Calculated properties

Calculations on an O atom (bonded to 2 Ga and 1 Zn; 2.73 Å from the defect) at an O vacancy holding two H (charge +2; as one H on metal and a hydroxyl; the missing O was bonded to 3 Ga; nearest metals Ga at 1.8 Å, Ga at 1.8 Å, Ga at 2.5 Å, Ga at 3.3 Å and Ga at 3.4 Å) in gallium zinc oxide (amorphous, 5 Ga per 1 Zn) with HSE06 on r2SCAN geometries (remark: such values missed their lab check; a learned potential made the glass) yield a quadrupole coupling C_Q of ¹⁷O of 5.89 MHz. With HSE06 on r2SCAN geometries, we obtain for an O atom (bonded to 2 Ga and 2 Zn; to 1 Ga and 2 Zn without the defect; 3.14 Å from the defect) at an O vacancy (charge +2; the missing O was bonded to 2 Ga and 1 Zn; nearest metals Zn at 1.8 Å, Ga at 2.0 Å, Ga at 2.4 Å, Ga at 3.0 Å and Zn at 3.2 Å) in gallium zinc oxide (amorphous, 1 Ga per 1 Zn) (remark: such values missed their lab check; a learned potential made the glass) a quadrupole coupling C_Q of ¹⁷O of 2.51 MHz. Calculations on an O atom (bonded to 3 Ga; 3.91 Å from the defect) at interstitial H (charge -1; as a hydroxyl; nearest metals Ga at 2.3 Å, Ga at 2.5 Å, In at 2.5 Å, Ga at 2.9 Å and In at 3.0 Å) in indium gallium oxide (amorphous, 1 In per 2 Ga) with r2SCAN (remark: such values missed their lab check; a learned potential made the glass; metals trap two of the electrons, and in HSE06 such forms are almost never as stable as charge +1; includes a lasting rearrangement of the glass) yield a quadrupole coupling C_Q of ¹⁷O of 5.84 MHz and a field-gradient asymmetry η of 0.18. Calculations on an O atom (bonded to 2 In and 1 Zn; 2.73 Å from the defect) at an O vacancy holding two H (charge 0; as two H on metals; the missing O was bonded to 3 In and 1 Zn; nearest metals In at 2.0 Å, Zn at 2.1 Å, In at 2.2 Å, In at 2.3 Å and Zn at 3.6 Å) in a-In–Ga–Zn–O with cation ratio In:Ga:Zn = 2:1:2 with LAK on r2SCAN geometries (remark: such values missed their lab check; a learned potential made the glass) yield a quadrupole coupling C_Q of ¹⁷O of 2.64 MHz. Calculations on an O atom (bonded to 2 In and 1 Ga; 1.66 Å from the defect) at interstitial H (charge -1; as a hydroxyl; nearest metals Ga at 2.5 Å, Zn at 2.5 Å, In at 3.0 Å, In at 3.0 Å and Ga at 3.0 Å) in a-In–Ga–Zn–O with cation ratio In:Ga:Zn = 1:3:6 with LAK on r2SCAN geometries (remark: such values missed their lab check; a learned potential made the glass; it may ionize in a larger cell; metals trap two of the electrons, and in HSE06 such forms are almost never as stable as charge +1) yield a quadrupole coupling C_Q of ¹⁷O of 2.43 MHz. Calculations on an O atom (bonded to 2 In and 2 Zn at 1.96 to 2.24 Å) in amorphous In-Zn oxide (In:Zn = 1:1) (defect-free, quenched sample 5) with LAK on r2SCAN geometries (remark: such values missed their lab check; a learned potential made the glass) yield a quadrupole coupling C_Q of ¹⁷O of -3.22 MHz. With r2SCAN, we obtain for an O atom (bonded to 2 In and 2 Ga; 3.91 Å from the defect) at an O vacancy (charge +2; the missing O was bonded to 1 In and 2 Ga; nearest metals Ga at 2.1 Å, Ga at 2.3 Å, In at 2.4 Å, Ga at 3.1 Å and Ga at 3.2 Å) in indium gallium oxide (amorphous, 1 In per 5 Ga) (remark: such values missed their lab check; a learned potential made the glass; includes a lasting rearrangement of the glass) a quadrupole coupling C_Q of ¹⁷O of 2.49 MHz and a field-gradient asymmetry η of 0.71. With LAK on r2SCAN geometries, we obtain for an O atom (bonded to 1 In and 2 Ga at 1.84 to 2.20 Å) in a-In–Ga–Zn–O with cation ratio In:Ga:Zn = 1:4:1 (quenched sample no. 7, free of defects) (remark: such values missed their lab check; a learned potential made the glass) a quadrupole coupling C_Q of ¹⁷O of 4.95 MHz. Calculations on an O atom (bonded to 1 In and 3 Zn; 2.85 Å from the defect) at interstitial H (charge -1; as H on metal; nearest metals Zn at 1.7 Å, Zn at 1.7 Å, Zn at 1.7 Å, Zn at 3.3 Å and Zn at 3.4 Å) in indium zinc oxide (amorphous, 1 In per 5 Zn) with LAK on r2SCAN geometries (remark: such values missed their lab check; a learned potential made the glass; usually not the lowest form at this charge) yield a quadrupole coupling C_Q of ¹⁷O of -1.07 MHz. Calculations on an O atom (bonded to 2 In and 1 Ga; 3.44 Å from the defect) at an O vacancy with one H 4.2 Å away (charge -1; as H on metal; the missing O was bonded to 1 In and 2 Ga; the metals nearest to the vacant site are Zn at 1.7 Å, In at 1.8 Å, In at 2.3 Å, In at 2.4 Å and Ga at 3.5 Å) in a-In–Ga–Zn–O with cation ratio In:Ga:Zn = 4:1:1 with HSE06 on r2SCAN geometries (remark: such values missed their lab check; a learned potential made the glass; metals trap two of the electrons, and in HSE06 such forms are almost never as stable as charge +1) yield a quadrupole coupling C_Q of ¹⁷O of 5.60 MHz. Calculations on an O atom (bonded to 2 In and 2 Zn; 2.55 Å from the defect) at interstitial H (charge +1; as a hydroxyl; nearest metals Zn at 2.5 Å, In at 2.6 Å, In at 2.6 Å, In at 3.0 Å and Zn at 3.2 Å) in indium zinc oxide (amorphous, 5 In per 1 Zn) with HSE06 on r2SCAN geometries (remark: such values missed their lab check; a learned potential made the glass; the sign means little, as η is near 1) yield a quadrupole coupling C_Q of ¹⁷O of -1.90 MHz. Calculations on an O atom (bonded to 3 In; 2.99 Å from the defect) at an O vacancy (charge +2; the missing O was bonded to 4 In; nearest metals In at 2.3 Å, In at 2.5 Å, In at 2.6 Å, In at 2.9 Å and In at 3.2 Å) in a-In–Ga–Zn–O with cation ratio In:Ga:Zn = 3:2:1 with LAK on r2SCAN geometries (remark: such values missed their lab check; a learned potential made the glass; the sign means little, as η is near 1) yield a quadrupole coupling C_Q of ¹⁷O of 4.60 MHz. With LAK on r2SCAN geometries, we obtain for an O atom (bonded to 2 In, 1 Ga and 1 Zn; 3.03 Å from the defect) at an O vacancy holding two H (charge +2; as one H on metal and a hydroxyl; the missing O was bonded to 1 In, 1 Ga and 2 Zn; nearest metals Zn at 2.0 Å, Zn at 2.0 Å, In at 2.2 Å, Ga at 2.4 Å and Zn at 3.4 Å) in a-In–Ga–Zn–O with cation ratio In:Ga:Zn = 1:1:2 (remark: such values missed their lab check; a learned potential made the glass; the sign means little, as η is near 1) a quadrupole coupling C_Q of ¹⁷O of -2.37 MHz. With HSE06 on r2SCAN geometries, we obtain for an O atom (bonded to 3 In; 3.11 Å from the defect) (the higher in coupling of 2 such) at an O vacancy with one H 2.6 Å away (charge -1; as H on metal; the missing O was bonded to 1 In, 1 Ga and 1 Zn; the metals nearest to the vacant site are In at 1.5 Å, Ga at 1.6 Å, Ga at 2.6 Å, Ga at 3.5 Å and Ga at 3.6 Å) in non-crystalline InGaZnO4 (remark: such values missed their lab check; a learned potential made the glass; the structure isn't a minimum in HSE06; metals trap two of the electrons, and in HSE06 such forms are almost never as stable as charge +1) a quadrupole coupling C_Q of ¹⁷O of 5.36 MHz. With r2SCAN, we obtain for an O atom (bonded to 1 In and 2 Ga; 2.58 Å from the defect) at interstitial H (charge -1; as H on metal; nearest metals In at 1.8 Å, Zn at 1.9 Å, Ga at 2.3 Å, In at 2.6 Å and In at 3.5 Å) in amorphous In-Ga-Zn oxide (In:Ga:Zn = 2:3:1) (remark: such values missed their lab check; a learned potential made the glass; usually not the lowest form at this charge; includes a lasting rearrangement of the glass) a quadrupole coupling C_Q of ¹⁷O of 5.46 MHz and a field-gradient asymmetry η of 0.22. With r2SCAN with semicore states, we obtain for an O atom (bonded to 4 Zn at 1.96 to 2.09 Å) in gallium zinc oxide (amorphous, 1 Ga per 2 Zn) (quenched sample no. 3, free of defects) (remark: such values missed their lab check; a learned potential made the glass) a quadrupole coupling C_Q of ¹⁷O of -1.59 MHz.